Relaxed structures from a DFT study of these cases:
- Si on N's site with added H near the interface of Si3N4 on the polar faces of GaN
- Si on N's site near the interface of Si3N4 on the polar faces of GaN

They can include metastable forms and reference structures, such as a clean host or a free molecule. Learned potentials proposed many of the starting structures, and made any amorphous part.

A periodic cell (Ga75H21N145Si51, charge +1), relaxed in r2SCAN:
292
Lattice="11.4786 0 0 -0.4415 11.4701 0 -0.2932 -0.2245 23.9293" pbc="T T T"
H 7.235 10.347 0.012
N 10.156 1.226 0.443
N 0.026 6.62 0.538
N 9.177 4.391 0.671
N 6.12 4.973 0.75
N 1.678 0.424 0.849
N 6.987 1.96 0.795
N 3.833 2.706 0.834
N 0.759 3.553 0.827
N 3.053 5.765 0.846
N 2.157 8.856 0.815
N 10.528 9.629 0.78
N 4.297 11.089 0.781
N 8.29 7.349 0.916
N 5.244 8.076 0.87
N 7.411 10.412 1.004
Ga 8.732 2.489 1.241
Ga 1.786 7.024 1.333
Ga 10.124 7.829 1.324
Ga 9.225 10.971 1.309
Ga 6.518 0.273 1.448
Ga 3.368 0.896 1.45
Ga 0.394 1.673 1.354
Ga 5.684 3.166 1.395
Ga 10.942 4.856 1.392
Ga 7.834 5.544 1.426
Ga 4.746 6.256 1.391
Ga 0.831 10.173 1.374
Ga 2.577 4.077 1.45
Ga 6.977 8.621 1.516
Ga 3.903 9.337 1.481
N 0.348 1.725 3.335
N 8.791 2.489 3.266
N 10.96 4.801 3.31
N 7.859 5.517 3.344
N 1.704 7.087 3.322
N 10.091 7.826 3.305
N 9.211 10.926 3.301
N 6.524 0.191 3.402
N 3.461 0.937 3.404
N 5.644 3.246 3.358
N 2.564 3.993 3.395
N 4.81 6.31 3.363
N 6.972 8.62 3.425
N 3.89 9.362 3.403
N 0.797 10.113 3.363
Ga -0.031 6.562 3.934
Ga 8.292 7.312 3.923
Ga 10.515 9.635 3.946
Ga 1.673 0.44 3.987
Ga 10.085 1.228 3.993
Ga 7.006 1.99 3.951
Ga 3.893 2.724 4.016
Ga 0.803 3.491 3.984
Ga 9.205 4.255 3.96
Ga 6.086 5.015 3.995
Ga 3.025 5.795 3.962
Ga 5.207 8.079 4.035
Ga 2.109 8.855 4.015
Ga 7.444 10.421 3.998
Ga 4.335 11.151 4.051
N 7.008 1.983 5.927
N 0.818 3.486 5.944
N 9.216 4.272 5.921
N 6.096 5.015 5.939
N 3.025 5.792 5.929
N -0.027 6.52 5.878
N 8.249 7.309 5.857
N 1.678 0.436 5.966
N 10.093 1.211 5.962
N 3.896 2.731 5.968
N 5.197 8.094 5.971
N 2.107 8.872 5.972
N 10.509 9.605 5.972
N 7.455 10.411 5.959
N 4.339 11.155 5.997
Ga 10.046 7.74 6.299
Ga 7.857 5.527 6.529
Ga 6.966 8.632 6.548
Ga 6.555 0.209 6.599
Ga 3.442 0.959 6.616
Ga 0.381 1.719 6.627
Ga 8.76 2.492 6.58
Ga 5.665 3.232 6.579
Ga 2.581 4.015 6.59
Ga 10.991 4.756 6.571
Ga 4.783 6.294 6.583
Ga 1.728 7.074 6.575
Ga 3.875 9.374 6.608
Ga 0.799 10.143 6.648
Ga 9.206 10.91 6.638
N 8.754 2.558 8.533
N 5.669 3.237 8.532
N 11.036 4.748 8.531
N 7.85 5.555 8.474
N 4.833 6.295 8.535
N 1.869 7.081 8.521
N 6.85 8.707 8.496
N 3.843 9.396 8.549
N 6.551 0.221 8.563
N 3.47 0.99 8.572
N 0.402 1.73 8.607
N 2.599 4.019 8.556
Si 10.137 8.033 8.618
N 0.835 10.213 8.626
N 9.2 11.01 8.599
Ga 9.223 4.35 9.129
Ga 8.015 7.356 9.115
Ga 5.14 8.114 9.146
Ga 10.076 1.321 9.213
Ga 7.001 1.999 9.189
Ga 3.918 2.757 9.22
Ga 6.119 4.994 9.16
Ga 3.098 5.777 9.208
Ga 0.199 6.463 9.161
Ga 7.443 10.434 9.208
Ga 4.327 11.16 9.18
Ga 1.759 0.496 9.307
Ga 0.872 3.49 9.256
Ga 2.115 8.882 9.25
Ga 10.602 10.022 9.561
N 8.345 7.4 11.02
N 9.215 4.371 11.05
N 6.159 5.002 11.108
N -0.02 6.634 11.077
N 5.246 8.068 11.08
N 4.289 11.113 11.118
N 10.07 1.281 11.154
N 7.004 1.984 11.157
N 3.916 2.78 11.175
N 0.847 3.541 11.248
N 3.03 5.814 11.151
N 2.144 8.86 11.207
N 7.451 10.424 11.176
N 1.746 0.46 11.29
N 10.58 9.863 11.512
Ga 6.484 0.181 11.724
Ga 8.777 2.598 11.707
Ga 10.975 4.871 11.678
Ga 7.886 5.634 11.727
Ga 4.818 6.268 11.72
Ga 10.123 7.951 11.719
Ga 6.994 8.629 11.717
Ga 5.683 3.237 11.792
Ga 1.714 7.07 11.846
Ga 3.939 9.306 11.772
Ga 3.518 0.994 11.878
Ga 0.363 1.73 11.875
Ga 2.621 4.067 11.938
Ga 9.107 11.076 11.983
Ga 0.979 10.152 12.107
H 0.209 1.524 13.407
H 3.802 1.149 13.46
N 6.114 0.008 13.553
N 8.946 2.967 13.559
N 10.806 5.205 13.597
N 8.093 5.788 13.634
N 5.027 6.109 13.609
N 10.009 7.817 13.613
N 6.994 8.286 13.59
N 2.961 4.285 13.807
N 1.417 7.141 13.755
N 4.074 8.69 13.756
N 5.589 3.148 13.867
N 9.03 0.014 13.964
H -0.006 4.538 14.024
N 1.606 9.831 13.995
H 6.559 3.393 14.099
Si 9.159 4.585 14.095
Si 8.416 7.432 14.15
H 4.279 9.623 14.147
Si 5.507 7.615 14.205
Si -0.206 6.844 14.271
Si 4.567 4.656 14.366
H 0.455 2.658 14.462
Si 2.405 8.341 14.506
H 9.33 10.988 14.518
Si 5.586 1.336 14.58
Si 6.958 11.193 14.639
Si 8.829 1.74 14.734
N 0.558 3.404 15.155
N 7.249 1.389 15.291
Si 2.183 3.907 15.274
Si 0.905 10.603 15.279
N 1.521 0.811 15.513
N 10.676 10.643 15.686
N 3.378 2.736 15.847
N 9.211 4.335 15.758
N 4.656 0.451 15.906
N 10.1 1.843 15.919
N 5.705 7.65 15.912
N 8.481 7.87 15.852
N 6.593 10.175 15.93
N -0.38 6.793 16.017
N 4.718 4.831 16.094
Si 10.623 3.464 16.182
N 2.815 8.039 16.185
Si -0.102 0.806 16.293
Si 3.024 1.176 16.285
H 9.049 5.117 16.379
N 1.961 5.257 16.4
Si 7.049 8.59 16.448
Si 9.812 7.586 16.903
Si 4.388 7.924 16.915
N 1.294 10.027 16.913
Si 5.273 10.862 16.928
Si 4.545 3.338 16.987
H 6.429 2.057 17.07
Si 3.454 5.391 17.209
Si 0.508 5.753 17.158
Si -0.361 10.196 17.311
N 4.256 9.573 17.541
N 11.083 4.209 17.62
Si 2.518 9.164 17.618
N 5.698 2.352 17.724
H 6.815 6.039 17.833
N 2.594 1.348 17.929
N 10.306 8.912 17.948
N -0.143 0.315 18.011
N 9.401 6.43 18.086
N 4.074 6.692 18.109
N 6.859 0.114 18.177
N 3.498 3.996 18.2
N 7.094 8.761 18.157
H 2.053 0.604 18.344
N 0.609 6.745 18.593
H 8.737 2.135 18.673
Si 7.93 5.984 18.792
Si 2.673 2.725 18.938
Si 7.376 10.354 18.888
N 9.645 2.2 19.125
Si 10.065 3.88 19.056
Si 5.916 1.265 19.156
N 8.358 4.418 19.333
N 2.114 8.841 19.346
Si 10.362 0.678 19.425
Si 10.569 6.505 19.374
N 8.982 10.664 19.51
Si 6.505 8.116 19.722
Si 10.113 9.288 19.653
Si 4.282 6.267 19.832
Si 1.609 7.259 19.948
N 4.981 -0.078 19.954
N 1.299 3.018 19.965
N 3.816 2.288 20.119
N 10.931 4.972 20.079
N 5.431 4.891 20.169
N 7.5 6.85 20.247
N 2.569 5.85 20.275
N 9.901 7.761 20.321
N 4.899 7.914 20.279
N 6.643 9.744 20.322
N 6.404 2.463 20.371
Si 7.116 4.029 20.431
N 2.145 0.308 20.506
Si 1.129 4.644 20.613
N -0.025 9.877 20.608
Si 1.72 10.054 20.591
Si 3.778 0.729 20.794
Si 4.897 3.356 20.753
Si 4.783 9.725 20.808
N 10.991 0.924 21.137
Si 1.132 1.585 21.051
H -0.384 10.694 21.12
Si 8.694 7.36 21.47
H 0.167 8.224 21.527
N 0.706 7.358 21.567
N 3.139 9.865 21.684
Si 7.262 10.081 21.92
N 8.364 0.273 22.146
N 7.361 4.294 22.169
N 0.775 4.818 22.322
N 8.207 8.732 22.327
N 4.511 3.629 22.409
N 9.545 6.014 22.361
N 5.532 10.137 22.41
H 7.561 0.816 22.486
N 4.079 0.93 22.472
Si 9.803 1.248 22.493
N 1.675 2.285 22.536
N 10.12 3.022 22.513
H 5.492 6.117 22.557
Si -0.165 6.225 22.641
Si 8.966 4.383 22.825
Si 5.78 4.717 22.929
Si 3.426 2.396 23.04
Si 0.38 3.338 23.034
Si 4.052 10.82 22.959
H 1.923 8.642 23.722
H 10.16 9.392 23.687
H 7.949 7.282 23.833
H 4.976 7.909 23.779

A periodic cell (Ga75H21N145Si51, charge +2, net moment 1 μB), relaxed in r2SCAN:
292
Lattice="11.4786 0 0 -0.4415 11.4701 0 -0.2932 -0.2245 23.9293" pbc="T T T"
H 7.173 10.314 0.008
N 10.159 1.232 0.43
N 0.035 6.618 0.533
N 9.182 4.394 0.673
N 1.687 0.43 0.837
N 6.99 1.962 0.801
N 3.841 2.705 0.837
N 0.766 3.553 0.826
N 6.13 4.974 0.756
N 2.173 8.851 0.796
N 10.534 9.631 0.756
N 4.301 11.089 0.782
N 3.068 5.759 0.851
N 8.295 7.348 0.911
N 5.258 8.072 0.877
N 7.4 10.404 0.99
Ga 8.736 2.494 1.23
Ga 0.399 1.671 1.338
Ga 1.798 7.02 1.314
Ga 10.13 7.828 1.297
Ga 0.845 10.172 1.335
Ga 9.215 10.974 1.26
Ga 6.521 0.274 1.442
Ga 3.374 0.897 1.442
Ga 5.688 3.17 1.395
Ga 2.584 4.073 1.447
Ga 10.949 4.856 1.384
Ga 7.843 5.548 1.431
Ga 4.759 6.254 1.394
Ga 6.99 8.616 1.526
Ga 3.916 9.333 1.473
N 0.353 1.724 3.329
N 8.791 2.5 3.262
N 10.968 4.798 3.303
N 1.719 7.077 3.306
N 10.107 7.829 3.278
N 0.82 10.108 3.327
N 9.201 10.946 3.251
N 6.525 0.193 3.401
N 3.468 0.936 3.404
N 5.65 3.254 3.365
N 2.573 3.988 3.397
N 7.874 5.534 3.357
N 4.826 6.31 3.374
N 6.994 8.617 3.439
N 3.907 9.355 3.4
Ga 7.009 1.992 3.941
Ga 3.039 5.789 3.948
Ga -0.02 6.562 3.909
Ga 8.329 7.323 3.936
Ga 10.514 9.659 3.86
Ga 1.677 0.434 3.951
Ga 10.083 1.233 3.964
Ga 3.902 2.721 4.012
Ga 0.808 3.49 3.97
Ga 9.213 4.26 3.953
Ga 6.106 5.019 4.001
Ga 5.227 8.077 4.037
Ga 2.122 8.842 3.979
Ga 7.451 10.429 3.98
Ga 4.34 11.146 4.039
N -0.014 6.512 5.849
N 10.494 9.676 5.827
N 10.082 1.228 5.947
N 7.004 1.983 5.925
N 0.823 3.48 5.94
N 9.222 4.28 5.919
N 3.049 5.776 5.926
N 8.32 7.338 5.898
N 1.674 0.423 5.964
N 3.905 2.717 5.975
N 6.131 5.024 5.956
N 5.228 8.094 5.986
N 2.12 8.844 5.951
N 7.45 10.422 5.952
N 4.334 11.143 5.994
Ga 10.124 7.817 6.279
Ga 10.995 4.76 6.544
Ga 7.896 5.557 6.535
Ga 1.736 7.04 6.549
Ga 7.004 8.638 6.545
Ga 0.775 10.108 6.514
Ga 6.546 0.211 6.584
Ga 3.437 0.941 6.595
Ga 0.37 1.713 6.592
Ga 8.752 2.505 6.563
Ga 5.674 3.238 6.574
Ga 2.589 4.001 6.577
Ga 4.802 6.291 6.577
Ga 3.882 9.359 6.593
Ga 9.203 10.926 6.592
N 8.721 2.584 8.525
N 5.664 3.252 8.535
N 11.027 4.725 8.521
N 7.935 5.648 8.489
N 4.845 6.289 8.534
N 1.847 7.002 8.514
Si 10.695 8.37 8.464
N 6.979 8.688 8.509
N 3.848 9.354 8.546
N 0.537 9.777 8.53
N 6.503 0.222 8.558
N 3.398 0.917 8.567
N 0.369 1.697 8.589
N 2.597 3.983 8.55
N 9.13 11.069 8.583
Ga 9.218 4.354 9.138
Ga 5.211 8.092 9.139
Ga 10.029 1.365 9.209
Ga 6.977 2 9.19
Ga 3.911 2.726 9.215
Ga 6.164 5.022 9.158
Ga 3.118 5.732 9.208
Ga 0.179 6.375 9.212
Ga 8.226 7.423 9.181
Ga 2.136 8.778 9.25
Ga 7.393 10.461 9.214
Ga 4.298 11.128 9.187
Ga 1.689 0.503 9.321
Ga 0.873 3.469 9.251
Ga 10.324 10.151 9.746
N 9.211 4.364 11.058
N 6.167 4.993 11.106
N 3.034 5.79 11.148
N -0.025 6.616 11.092
N 8.365 7.405 11.058
N 5.256 8.059 11.072
N 4.273 11.092 11.12
N 1.7 0.406 11.244
N 10.047 1.265 11.158
N 6.992 1.977 11.154
N 3.903 2.745 11.165
N 0.84 3.516 11.244
N 2.133 8.835 11.196
N 7.436 10.428 11.191
N 10.528 9.86 11.605
Ga 6.457 0.184 11.739
Ga 8.755 2.598 11.719
Ga 10.968 4.844 11.705
Ga 7.885 5.634 11.746
Ga 4.823 6.258 11.72
Ga 6.997 8.622 11.735
Ga 5.668 3.226 11.787
Ga 10.118 7.92 11.757
Ga 3.936 9.284 11.771
Ga 3.484 0.96 11.874
Ga 0.342 1.709 11.873
Ga 2.622 4.042 11.945
Ga 1.718 7.039 11.861
Ga 0.969 10.116 12.123
Ga 9.05 11.1 12.077
H 3.603 1.077 13.44
H 0.246 1.47 13.402
N 6.109 0.055 13.573
N 8.943 2.96 13.568
N 10.808 5.192 13.612
N 8.091 5.781 13.648
N 5.03 6.108 13.606
N 10.015 7.803 13.64
N 6.997 8.284 13.601
N 4.073 8.687 13.75
N 2.961 4.284 13.805
N 1.419 7.13 13.758
N 5.583 3.143 13.87
N 9.026 0.015 14.002
H -0.008 4.521 14.046
N 1.595 9.819 13.991
H 6.557 3.397 14.081
Si 9.157 4.58 14.111
H 4.272 9.621 14.143
Si 8.415 7.426 14.17
Si 5.509 7.613 14.213
Si -0.201 6.831 14.292
Si 4.565 4.659 14.371
H 0.468 2.641 14.483
Si 2.405 8.332 14.512
Si 5.623 1.367 14.638
H 9.329 10.988 14.564
Si 6.949 11.2 14.663
Si 8.836 1.751 14.765
N 0.564 3.4 15.158
N 7.265 1.398 15.333
Si 2.188 3.907 15.28
Si 0.903 10.6 15.28
N 1.527 0.807 15.515
N 10.674 10.646 15.687
N 3.387 2.737 15.845
N 9.213 4.322 15.771
N 4.665 0.463 15.919
N 10.115 1.842 15.929
N 5.704 7.651 15.916
N 8.481 7.867 15.865
N 6.586 10.174 15.939
N -0.377 6.787 16.028
N 4.718 4.835 16.095
Si 10.634 3.462 16.197
N 2.817 8.038 16.184
Si -0.091 0.803 16.307
Si 3.028 1.179 16.29
H 9.04 5.098 16.398
N 1.962 5.259 16.398
Si 7.048 8.589 16.459
Si 9.813 7.582 16.915
Si 4.388 7.925 16.921
N 1.292 10.018 16.906
Si 5.273 10.863 16.947
Si 4.549 3.343 16.996
H 6.449 2.079 17.097
Si 3.454 5.395 17.213
Si 0.514 5.75 17.171
Si -0.362 10.191 17.314
N 4.251 9.575 17.542
N -0.385 4.209 17.63
Si 2.516 9.164 17.624
N 5.702 2.364 17.736
H 6.82 6.038 17.84
N 2.593 1.353 17.93
N -0.135 0.31 18.016
N 10.306 8.91 17.952
N 9.405 6.425 18.094
N 4.075 6.695 18.112
N 6.859 0.117 18.184
N 3.497 4 18.2
N 7.092 8.764 18.163
H 2.055 0.609 18.348
N 0.614 6.747 18.598
H 8.734 2.139 18.694
Si 7.933 5.983 18.802
Si 2.677 2.727 18.942
Si 7.378 10.357 18.895
N 9.653 2.2 19.124
Si 10.07 3.88 19.067
Si 5.914 1.269 19.168
N 8.363 4.417 19.342
N 2.115 8.844 19.348
Si 10.366 0.679 19.429
Si 10.575 6.506 19.382
N 8.986 10.666 19.511
Si 6.508 8.117 19.73
Si 10.115 9.29 19.66
Si 4.286 6.268 19.839
N 4.982 -0.08 19.958
N 1.306 3.02 19.969
Si 1.615 7.262 19.954
N 3.828 2.287 20.114
N 10.939 4.973 20.085
N 5.435 4.892 20.171
N 2.574 5.852 20.278
N 7.504 6.852 20.253
N 9.905 7.763 20.325
N 4.901 7.916 20.283
N 6.646 9.746 20.327
N 6.41 2.463 20.381
Si 7.12 4.029 20.439
N 2.148 0.311 20.506
Si 1.138 4.647 20.616
N -0.023 9.88 20.613
Si 1.722 10.057 20.595
Si 3.781 0.73 20.797
Si 4.903 3.357 20.759
Si 4.786 9.725 20.813
N 10.996 0.928 21.137
Si 1.137 1.588 21.053
H -0.381 10.696 21.126
Si 8.698 7.365 21.475
H 0.173 8.228 21.529
N 0.712 7.362 21.568
N 3.141 9.867 21.688
Si 7.268 10.088 21.923
N 8.367 0.282 22.139
N 7.364 4.298 22.174
N 0.785 4.822 22.324
N 8.213 8.739 22.33
N 4.516 3.631 22.414
N 9.55 6.019 22.363
N 5.536 10.139 22.415
H 7.559 0.83 22.459
N 4.083 0.933 22.474
Si 9.805 1.258 22.485
N 1.681 2.289 22.537
N 10.125 3.03 22.51
H 5.494 6.12 22.564
Si -0.159 6.226 22.637
Si 8.971 4.389 22.824
Si 5.786 4.72 22.933
Si 3.431 2.398 23.042
Si 0.386 3.342 23.031
Si 4.054 10.822 22.959
H 1.952 8.63 23.703
H 10.164 9.387 23.663
H 7.939 7.281 23.829
H 4.998 7.901 23.786

A periodic cell (Ga75H21N145Si51, charge +2, net moment 1 μB), relaxed in r2SCAN:
292
Lattice="11.4786 0 0 -0.4415 11.4701 0 -0.2932 -0.2245 23.9293" pbc="T T T"
H 7.184 10.292 0.023
N 10.137 1.219 0.436
N 0 6.616 0.558
N 9.16 4.389 0.686
N 1.65 0.415 0.841
N 6.964 1.954 0.778
N 3.807 2.702 0.829
N 0.737 3.547 0.831
N 6.1 4.972 0.756
N 2.124 8.845 0.82
N 10.501 9.611 0.79
N 4.271 11.085 0.773
N 3.013 5.764 0.858
N 8.267 7.342 0.943
N 5.225 8.076 0.88
N 7.381 10.395 1.01
Ga 8.711 2.476 1.214
Ga 0.371 1.666 1.346
Ga 10.098 7.818 1.346
Ga 9.199 10.963 1.284
Ga 6.488 0.269 1.423
Ga 3.338 0.891 1.435
Ga 5.656 3.154 1.37
Ga 2.552 4.069 1.447
Ga 10.93 4.856 1.397
Ga 7.812 5.536 1.438
Ga 4.712 6.252 1.368
Ga 1.75 7.021 1.353
Ga 0.802 10.169 1.371
Ga 6.954 8.609 1.542
Ga 3.869 9.337 1.463
N 8.761 2.471 3.243
N 0.322 1.723 3.333
N 5.606 3.227 3.335
N 10.942 4.811 3.325
N 4.758 6.304 3.346
N 9.187 10.923 3.281
N 6.484 0.19 3.381
N 3.426 0.928 3.396
N 2.534 3.987 3.396
N 7.827 5.513 3.38
N 1.649 7.082 3.354
N 10.042 7.822 3.354
N 3.844 9.362 3.388
N 0.76 10.106 3.363
N 6.943 8.607 3.468
Ga 6.973 1.985 3.928
Ga 9.193 4.222 3.921
Ga 6.019 4.996 3.949
Ga 1.642 0.432 3.98
Ga 10.062 1.22 3.975
Ga 3.856 2.711 4.004
Ga 0.777 3.483 3.983
Ga 2.977 5.788 3.96
Ga -0.081 6.567 3.981
Ga 8.258 7.302 3.957
Ga 5.14 8.069 3.998
Ga 2.069 8.855 4.017
Ga 10.483 9.644 3.951
Ga 7.42 10.447 3.955
Ga 4.3 11.147 4.037
N 10.076 1.193 5.947
N 6.974 1.99 5.91
N 0.783 3.487 5.945
N 9.218 4.21 5.874
N 5.999 4.985 5.887
N 2.962 5.793 5.937
N 5.107 8.085 5.931
N 7.429 10.461 5.911
N 1.643 0.422 5.966
N 3.846 2.715 5.96
N -0.114 6.552 5.977
N 8.196 7.292 6.011
N 2.058 8.867 5.978
N 10.469 9.607 5.977
N 4.307 11.146 5.99
Ga 10.019 7.818 6.343
Ga 7.784 5.33 6.394
Ga 6.812 8.75 6.421
Ga 6.514 0.229 6.587
Ga 3.404 0.946 6.615
Ga 0.357 1.712 6.624
Ga 8.74 2.444 6.57
Ga 5.606 3.204 6.573
Ga 2.545 4.006 6.594
Ga 10.957 4.742 6.581
Ga 4.726 6.286 6.566
Ga 1.681 7.08 6.598
Ga 3.814 9.376 6.611
Ga 9.182 10.91 6.632
Ga 0.76 10.138 6.663
Ga 7.961 7.217 8.208
N 7.757 5.368 8.344
N 6.82 8.71 8.385
N 6.544 0.196 8.548
N 8.748 2.504 8.519
N 5.629 3.2 8.523
N 11.003 4.743 8.531
N 4.778 6.29 8.516
N 1.721 7.095 8.547
N 3.445 0.966 8.57
N 0.391 1.718 8.601
N 2.572 4.019 8.558
N 3.831 9.37 8.551
N 0.799 10.171 8.64
N 9.21 10.958 8.584
Ga 9.198 4.3 9.102
Ga 6.06 4.963 9.144
Ga 5.153 8.094 9.137
Ga 10.077 1.274 9.211
Ga 6.986 1.98 9.182
Ga 3.888 2.739 9.224
Ga 3.033 5.787 9.208
Ga 0.085 6.448 9.23
Ga 7.449 10.412 9.181
Ga 4.319 11.146 9.177
Ga 1.735 0.468 9.309
Ga 0.853 3.477 9.261
Ga 2.105 8.878 9.278
Si 9.623 7.814 9.519
Ga 10.591 9.905 9.52
N 9.257 4.378 11.018
N 8.626 7.488 10.974
N 10.096 1.29 11.144
N 7.029 1.987 11.145
N 6.223 5.028 11.077
N 3.073 5.821 11.148
N 5.329 8.066 11.058
N 7.497 10.425 11.148
N 4.326 11.115 11.11
N 3.951 2.799 11.173
N 0.871 3.549 11.248
N 0.039 6.653 11.157
N 2.198 8.865 11.225
N 1.791 0.485 11.285
N 10.664 9.916 11.557
Ga 6.522 0.177 11.719
Ga 8.8 2.605 11.696
Ga 11.008 4.871 11.705
Ga 7.975 5.681 11.65
Ga 4.872 6.27 11.707
Ga 7.099 8.619 11.662
Ga 5.725 3.256 11.79
Ga 4.006 9.307 11.771
Ga 3.563 1.01 11.872
Ga 0.39 1.734 11.875
Ga 2.65 4.072 11.944
Ga 1.79 7.074 11.884
Ga 10.32 8.049 11.952
Ga 9.151 11.092 11.984
Ga 1.058 10.197 12.125
H 0.23 1.524 13.404
N 6.144 0.005 13.545
H 3.841 1.157 13.456
N 8.975 2.976 13.544
N 7.054 8.273 13.545
N 10.85 5.204 13.617
N 8.164 5.814 13.565
N 5.068 6.11 13.595
N 4.123 8.696 13.745
N 2.98 4.3 13.81
N 1.464 7.146 13.784
N 10.083 7.841 13.758
N 5.615 3.159 13.856
N 9.057 0.02 13.956
H 0.025 4.519 14.042
N 1.656 9.845 14.006
H 6.583 3.401 14.099
Si 9.191 4.593 14.081
H 4.335 9.63 14.134
Si 8.455 7.431 14.171
Si 5.554 7.619 14.187
Si -0.139 6.82 14.343
Si 4.59 4.664 14.364
H 0.483 2.651 14.481
Si 2.452 8.357 14.518
H 9.359 10.998 14.513
Si 5.607 1.336 14.572
Si 6.987 11.197 14.638
Si 8.853 1.748 14.724
N 0.58 3.404 15.165
N 7.273 1.396 15.279
Si 2.206 3.911 15.283
Si 0.929 10.605 15.286
N 1.54 0.814 15.514
N 9.224 4.343 15.745
N 10.698 10.642 15.686
N 3.404 2.738 15.841
N 4.679 0.453 15.9
N 10.119 1.846 15.912
N 5.731 7.659 15.896
N 8.491 7.844 15.874
N 6.624 10.177 15.929
N 4.739 4.837 16.091
N -0.349 6.768 16.064
Si 10.636 3.466 16.186
N 2.845 8.041 16.188
Si -0.086 0.805 16.296
Si 3.045 1.18 16.283
H 9.052 5.116 16.375
N 1.977 5.254 16.415
Si 7.07 8.591 16.459
Si 9.831 7.574 16.924
Si 4.418 7.927 16.914
N 1.313 10.023 16.917
Si 5.296 10.865 16.927
Si 4.567 3.341 16.987
H 6.449 2.058 17.075
Si 3.478 5.396 17.212
Si 0.529 5.731 17.198
Si -0.344 10.192 17.314
N 4.281 9.576 17.542
N 11.088 4.199 17.633
Si 2.542 9.165 17.625
N 5.717 2.355 17.726
H 6.824 6.039 17.842
N 2.609 1.355 17.925
N -0.133 0.312 18.011
N 10.324 8.907 17.954
N 9.41 6.425 18.106
N 4.102 6.695 18.11
N 6.873 0.116 18.18
N 3.521 3.999 18.2
N 7.101 8.761 18.165
H 2.066 0.612 18.338
N 0.619 6.733 18.624
H 8.74 2.131 18.662
Si 7.935 5.983 18.805
Si 2.684 2.732 18.935
Si 7.385 10.355 18.895
N 9.644 2.194 19.124
Si 10.065 3.874 19.069
Si 5.926 1.266 19.16
N 8.36 4.417 19.346
N 2.125 8.84 19.349
Si 10.366 0.676 19.422
Si 10.574 6.5 19.397
N 8.991 10.66 19.511
Si 6.51 8.118 19.73
Si 10.121 9.286 19.658
Si 4.292 6.27 19.84
N 4.986 -0.077 19.955
N 1.309 3.023 19.964
Si 1.621 7.261 19.967
N 3.821 2.291 20.118
N 10.931 4.963 20.096
N 5.437 4.892 20.181
N 2.583 5.854 20.289
N 7.503 6.852 20.257
N 9.904 7.763 20.337
N 4.904 7.918 20.287
N 6.647 9.746 20.328
N 6.407 2.462 20.381
Si 7.116 4.029 20.439
N 2.147 0.312 20.5
Si 1.134 4.645 20.622
N -0.018 9.877 20.612
Si 1.724 10.058 20.588
Si 3.78 0.732 20.789
Si 4.9 3.356 20.759
Si 4.785 9.726 20.809
Si 1.132 1.588 21.045
N 10.991 0.929 21.134
H -0.378 10.691 21.127
Si 8.691 7.366 21.482
H 0.172 8.228 21.542
N 0.709 7.36 21.586
N 3.138 9.866 21.682
Si 7.26 10.085 21.926
N 8.358 0.277 22.137
N 7.353 4.298 22.18
N 0.772 4.82 22.334
N 8.2 8.735 22.345
H 7.549 0.83 22.446
N 4.503 3.631 22.414
N 9.538 6.017 22.375
N 5.529 10.14 22.416
N 4.072 0.933 22.469
Si 9.795 1.25 22.48
N 1.663 2.287 22.536
N 10.106 3.024 22.52
H 5.479 6.124 22.568
Si -0.172 6.226 22.649
Si 8.956 4.387 22.833
Si 5.771 4.721 22.927
Si 4.041 10.821 22.949
Si 3.411 2.396 23.033
Si 0.367 3.337 23.034
H 1.878 8.614 23.726
H 10.13 9.352 23.697
H 4.979 7.919 23.789
H 7.929 7.28 23.859
